Simulation summary

formula, symmetry, system, functional, remark, result
MoP, P-6m2, "Rh migration by the vacancy mechanism, on Mo's site, paired with a vacancy of Mo, rich limits set by the pure elements or spontaneous vacancies, ignoring other compounds", PBEsol on r2SCAN geometries, the same calculation in r2SCAN missed its lab check; diffusion in real samples may be far faster, diffusion activation energy at the equilibrium vacancy concentration under Mo-rich conditions 6.14 eV; diffusion activation energy at the equilibrium vacancy concentration under P-rich conditions 4.62 eV
CuAl2, I4/mcm, "Sc migration by the vacancy mechanism, on Al's site, paired with a vacancy of Al, rich limits set by the pure elements or spontaneous vacancies, ignoring other compounds", optB86b-vdW on r2SCAN geometries, the same calculation in r2SCAN missed its lab check; an upper bound; diffusion in real samples may be far faster, diffusion activation energy at the equilibrium vacancy concentration under Cu-rich conditions 1.66 eV; diffusion activation energy at the equilibrium vacancy concentration under Al-rich conditions 1.90 eV
W, Im-3m, "Os migration by the vacancy mechanism, on W's site, paired with a vacancy of W", RPBE on r2SCAN geometries, the same calculation in r2SCAN missed its lab check on differences between solutes, diffusion activation energy at the equilibrium vacancy concentration 4.32 eV; activation energy of diffusion at a fixed vacancy concentration 1.08 eV
TaN, P-62m, "Ag diffusing by the vacancy mechanism, at a Ta lattice site with a paired Ta vacancy, rich limits bounded by the pure elements or by spontaneously forming vacancies, no competing compounds included", RPBE on r2SCAN geometries, the same calculation in r2SCAN missed its lab check; may not be converged with the cell's size; diffusion in real samples may be far faster, diffusion activation energy at the equilibrium vacancy concentration under Ta-rich conditions 6.07 eV; diffusion activation energy at the equilibrium vacancy concentration under N-rich conditions 4.10 eV
TiAl3, I4/mmm, "Ru diffusing by the vacancy mechanism, Ru on an Al site next to an Al vacancy, the lowest-energy complex having Ru shifted to Ti's site, μ limits set by elemental references or spontaneous vacancies, other phases excluded", RPBE on r2SCAN geometries, the same calculation in r2SCAN missed its lab check; an upper bound; diffusion in real samples may be far faster, diffusion activation energy at the equilibrium vacancy concentration under Ti-rich conditions 2.50 eV; diffusion activation energy at the equilibrium vacancy concentration under Al-rich conditions 3.02 eV
RuSi, Pm-3m, "Au diffusing by the vacancy mechanism, at a Ru lattice site with a paired Ru vacancy, rich limits bounded by the pure elements or by spontaneously forming vacancies, no competing compounds included", RPBE on r2SCAN geometries, the same calculation in r2SCAN missed its lab check; may not be converged with the cell's size; an upper bound; diffusion in real samples may be far faster, diffusion activation energy at the equilibrium vacancy concentration under Ru-rich conditions 4.20 eV; diffusion activation energy at the equilibrium vacancy concentration under Si-rich conditions 3.73 eV
TiB2, P6/mmm, "vanadium diffusing by the vacancy mechanism, at a Ti lattice site with a paired Ti vacancy, rich limits bounded by the pure elements or by spontaneously forming vacancies, no competing compounds included", RPBE on r2SCAN geometries, the same calculation in r2SCAN missed its lab check; may not be converged with the cell's size; diffusion in real samples may be far faster, diffusion activation energy at the equilibrium vacancy concentration under Ti-rich conditions 10.55 eV; diffusion activation energy at the equilibrium vacancy concentration under B-rich conditions 7.45 eV
TiSi2, Cmcm, "Mn migration by the vacancy mechanism, on Ti's site, paired with a vacancy of Ti, axes a < c < b, rich limits set by the pure elements or spontaneous vacancies, ignoring other compounds", RPBE on r2SCAN geometries, the same calculation in r2SCAN missed its lab check; an upper bound; diffusion in real samples may be far faster, diffusion activation energy at the equilibrium vacancy concentration under Ti-rich conditions 6.55 eV; diffusion activation energy at the equilibrium vacancy concentration under Si-rich conditions 5.17 eV
Ti5Si3, P6_3/mcm, "Bi diffusing by the vacancy mechanism, at a Ti lattice site with a paired Ti vacancy, rich limits bounded by the pure elements or by spontaneously forming vacancies, no competing compounds included", r2SCAN, this method missed its lab check; diffusion in real samples may be far faster, diffusion activation energy at the equilibrium vacancy concentration under Ti-rich conditions 4.92 eV; diffusion activation energy at the equilibrium vacancy concentration under Si-rich conditions 3.62 eV
Ni2Al3, P-3m1, "Ir migration by the vacancy mechanism, on Ni's site, paired with a vacancy of Ni, rich limits set by the pure elements or spontaneous vacancies, ignoring other compounds", optB86b-vdW on r2SCAN geometries, the same calculation in r2SCAN missed its lab check; diffusion in real samples may be far faster, diffusion activation energy at the equilibrium vacancy concentration under Ni-rich conditions 4.88 eV; diffusion activation energy at the equilibrium vacancy concentration under Al-rich conditions 3.34 eV
Ti2N, P4_2/mnm, "Sb diffusing by the vacancy mechanism, at a Ti lattice site with a paired Ti vacancy, rich limits bounded by the pure elements or by spontaneously forming vacancies, no competing compounds included", PBEsol on r2SCAN geometries, the same calculation in r2SCAN missed its lab check; may not be converged with the cell's size; diffusion in real samples may be far faster, diffusion activation energy at the equilibrium vacancy concentration under Ti-rich conditions 4.48 eV; diffusion activation energy at the equilibrium vacancy concentration under N-rich conditions 2.27 eV
MoSi2, I4/mmm, "Cr diffusing by the vacancy mechanism, at a Mo lattice site with a paired Mo vacancy, rich limits bounded by the pure elements or by spontaneously forming vacancies, no competing compounds included", RPBE on r2SCAN geometries, the same calculation in r2SCAN missed its lab check; may not be converged with the cell's size; an upper bound; diffusion in real samples may be far faster, diffusion activation energy at the equilibrium vacancy concentration under Mo-rich conditions 9.40 eV; diffusion activation energy at the equilibrium vacancy concentration under Si-rich conditions 8.02 eV
Ti2AlN, P63/mmc, "Au migration by the vacancy mechanism, on Al's site, paired with a vacancy of Al", optB86b-vdW on r2SCAN geometries, the same calculation in r2SCAN missed its lab check; diffusion in real samples may be far faster, "diffusion activation energy at the equilibrium vacancy concentration, bulk Al reference 3.86 eV"
IrSi, Pnma, "Au migration by the vacancy mechanism, on Ir's site, paired with a vacancy of Ir, axes b < a < c, rich limits set by the pure elements or spontaneous vacancies, ignoring other compounds", PBEsol on r2SCAN geometries, the same calculation in r2SCAN missed its lab check; an upper bound; diffusion in real samples may be far faster, diffusion activation energy at the equilibrium vacancy concentration under Ir-rich conditions 4.96 eV; diffusion activation energy at the equilibrium vacancy concentration under Si-rich conditions 3.51 eV
NiSi2, Fm-3m, "Co diffusing by the vacancy mechanism, at a Ni lattice site with a paired Ni vacancy, rich limits bounded by the pure elements or by spontaneously forming vacancies, no competing compounds included", RPBE on r2SCAN geometries, the same calculation in r2SCAN missed its lab check; an upper bound; diffusion in real samples may be far faster, diffusion activation energy at the equilibrium vacancy concentration under Ni-rich conditions 5.67 eV; diffusion activation energy at the equilibrium vacancy concentration under Si-rich conditions 4.73 eV
Mo3Al, Pm-3n, "Li diffusing by the vacancy mechanism, at a Mo lattice site with a paired Mo vacancy, rich limits bounded by the pure elements or by spontaneously forming vacancies, no competing compounds included", RPBE on r2SCAN geometries, the same calculation in r2SCAN missed its lab check; an upper bound; diffusion in real samples may be far faster, diffusion activation energy at the equilibrium vacancy concentration under Mo-rich conditions 5.52 eV; diffusion activation energy at the equilibrium vacancy concentration under Al-rich conditions 5.21 eV